DFT results

Compound & Case & Theory & PAW-sphere p spin population of the atom [electrons] \\
\hline
m-ZrO2 & Ir_Zr center, charge +3, spin 2, about C1 symmetry, nucleus: O with 1 Ir at 1.88 Å and 2 Zr at 2.26 to 2.48 Å, 1.88 Å from the atom with the most spin & HSE06 hybrid DFT & 0.322 \\
monoclinic HfO2 & Si_Hf-Sc_Hf associate, charge -2, spin 1/2, about C1 symmetry, nucleus: O with 3 Hf at 2.07 to 2.13 Å, 2.8 Å from the atom with the most spin & HSE06 hybrid DFT & 0.019 \\